Calculated properties

bare Si(001) slab with the (2×1) reconstruction, gain peak (mostly the Si-H stretch of SiH bonded to three Si) in the infrared difference spectrum (after less before, reacting groups only, field normal to the surface, 20 cm-1 line width) of the step BH3(g) → BH2* + H* (at neighbouring atoms of two dimers in one row (bare Si and bare Ge)), simulation cell of 2.4 nm²; r2SCAN+rVV10 (remark: not checked against measurements; this method's intensities are noisy on Si and Ge, and weak ones by twofold or more; the product may have lower forms); IR intensity increase ΔI per cell, as one line of the same peak height 10 km/mol